DFT results

Q: What does HSE06 give for NaSnTe (space group No. 164)?
A: The computed E<sub>g</sub> is 0.00 eV.

Q: What does r2SCAN give for Ti<sub>4</sub>WC<sub>4</sub>N (space group No. 12)?
A: The computed E<sub>g</sub> is 0.00 eV.

Q: What does HSE06 give for Sr2PtHfO6 (space group P21/c)?
A: The computed E<sub>g</sub> is 3.53 eV.

Q: What does HSE06 give for Ag<sub>2</sub>ZnSnS<sub>4</sub> (space group No. 6)?
A: The computed E<sub>g</sub> is 0.96 eV.

Q: What does HSE06 give for ordered Ba<sub>0.75</sub>Sr<sub>0.25</sub>O<sub>2</sub> (space group No. 12)?
A: The computed E<sub>g</sub> is 3.95 eV.

Task: estimate the r2SCAN result for Ba<sub>3</sub>Y<sub>2</sub>Zr<sub>2</sub>Si<sub>16</sub>N<sub>28</sub> (space group No. 156).
Answer: computed E<sub>g</sub> 2.47 eV

Task: estimate the r2SCAN result for La<sub>15</sub>RuO<sub>16</sub>Se<sub>4</sub>S<sub>8</sub> (space group No. 25).
Answer: computed E<sub>g</sub> 1.12 eV

Q: What does HSE06 give for Sc2Te2Se (space group C2/c)?
A: The computed E<sub>g</sub> is 1.10 eV.

Task: estimate the HSE06 result for Bi2Cr5O18 (space group P1).
Answer: computed E<sub>g</sub> 3.01 eV

Q: What does G0W0 with spin-orbit coupling give for Sc<sub>7</sub>Ga(AsO<sub>4</sub>)<sub>8</sub> (space group No. 115)?
A: The computed E<sub>g</sub> is 5.64 eV.

Task: estimate the HSE06 result for Nd2YMgO5Cl (space group P21/c) (remark: 4f levels left out).
Answer: computed E<sub>g</sub> 5.44 eV

Task: estimate the HSE06 with spin-orbit coupling result for AgScTe<sub>2</sub> (space group No. 164).
Answer: computed E<sub>g</sub> 0.54 eV